Calculated properties

At the DFT (PBE) level, ScBiAl2O6 (space group R3) shows a theoretical band gap of 3.0 eV. According to DFT-LDA, FeTi$_2$S$_4$ (space group C2/m) (+1% biaxial strain in the (001) plane) has a volume of 14 Å³ per atom. At the r2SCAN meta-GGA level, Sn2SrTi3O9 (space group Cmmm) (at 4 GPa) shows a lattice constant a of 5.511 Å, a lattice constant b of 16.57 Å, a lattice constant c of 3.889 Å, a density of 5.728 g/cm³, a mean distance to the nearest neighbour of 2.055 Å and a mean distance from the Sn site to its 12 nearest neighbours of 2.765 Å. At the DFT-LDA level, an isolated sheet of WSSe shows a theoretical band gap of 1.8 eV. At the HSE06@PBE level, CsKPb$_2$Cl$_6$ (space group P4/mmm) (on the lattice of CsKSn2Cl6) shows a theoretical band gap of 2.2 eV. At the PET-OMat-S (machine-learned potential) level, Co$_3$GeSi$_2$ (space group Cmmm) (-2% biaxial strain in the (010) plane) shows an energy relative to the unstrained cell of 5.496 meV/atom and a mean in-plane stress, positive in tension of -3.957 GPa. At the PET-MAD-S 1.6 (machine-learned potential) level, Cr$_2$MoO$_9$ (space group P4/mmm) shows a volume of 12 Å³ per atom. At the MACE-MPA-0 (machine-learned potential) level, K$_6$BiSbO$_8$ (space group P2) shows a volume of 18 Å³ per atom. At the PBEsol+D3(BJ) level, t-tellurium (-2% biaxial strain in the (0001) plane) shows a lowest optical phonon at the zone centre (negative if imaginary) of 78.28 cm⁻¹. According to DFT (PBEsol), CuBiTe$_2$ (space group R-3m) (at 1.5 GPa) has a density of states within about 0.2 eV of the Fermi level of 0.351 states/eV per atom and a mean Fermi velocity of 7.380 10⁵ m/s. According to HSE06 hybrid DFT, Bi$_4$PO$_4$I (space group C2/m) has a theoretical smallest direct gap of 1.026 eV. At the optB88-vdW level, AlBNAs (space group Cm) (on the lattice of AlBNP) shows a theoretical band gap of 0.0 eV. At the MACE-MPA-0 (machine-learned potential) level, Ni3Cu3Sn2 (space group Pm) shows a lowest optical phonon at the zone centre (negative if imaginary) of 93.15 cm⁻¹. According to DFT (PBEsol), Ca3Ag3SbPAs (space group P-6) (+1% biaxial strain in the (0001) plane, other dimensions held) has an energy relative to the unstrained cell of 1.897 meV/atom and a mean in-plane stress, positive in tension of 1.474 GPa. According to PET-OMAD-S (machine-learned potential), HZO (HfZrO$_4$) (space group P-4m2) (-1.6% biaxial strain in the (110) plane) has a volume of 11 Å³ per atom. According to rev-vdW-DF2, Rb$_2$CdF$_2$Cl$_2$ (space group P4/mmm) has a volume of 27 Å³ per atom.